formula; space group; method; result
Cd3BeS4; Pmn21; DFT-r2SCAN; net magnetization 0.00 μ_B/atom
SrRh2Ga3(010) surface; Cmcm; DFT-r2SCAN; work function φ 3.40 eV